triclinic AlPS2Se2 (space group P1) by r²SCAN → heat of formation -0.59 eV/atom
orthorhombic CNRu2W2 (space group Imm2) by HSE06 (remark: doubtful: it includes the strain energy of another functional's geometry) → heat of formation 0.20 eV/atom
K4SeSO6 (space group P3m1) by LDA (remark: doubtful: it includes the strain energy of another functional's geometry) → heat of formation -1.88 eV/atom
InGa2BAs3P (space group Cm) by HSE06 → heat of formation -0.19 eV/atom
orthorhombic S2TeY2 (space group Immm) by optB88-vdW (remark: doubtful: it includes the strain energy of another functional's geometry) → heat of formation -2.06 eV/atom
hexagonal As2W (space group P-6m2) by HSE06 → heat of formation -0.06 eV/atom
trigonal AgAl2AuO4 (space group P-3m1), 2 + 2 superlattice by GGA-PBEsol → heat of formation -2.02 eV/atom
monoclinic ordered In0.5Ga0.5As0.25Sb0.5P0.25 (space group Pm) by r²SCAN → heat of formation -0.26 eV/atom
Cr4Zn (space group I4/m) by RPA@r2SCAN → heat of formation 0.14 eV/atom
hexagonal AuC2Nb4Si (space group P-6m2) by HSE06 (remark: doubtful: it includes the strain energy of another functional's geometry) → heat of formation -0.59 eV/atom
orthorhombic ordered Sn0.5Ge0.5S0.5Te0.5 (space group Pmn2_1) by r²SCAN (remark: doubtful: it includes the strain energy of another functional's geometry) → heat of formation -0.25 eV/atom
hexagonal ordered LiSrP0.5As0.5 (space group P-6m2) by MACE-MPA-0 (machine-learned potential) → heat of formation -1.00 eV/atom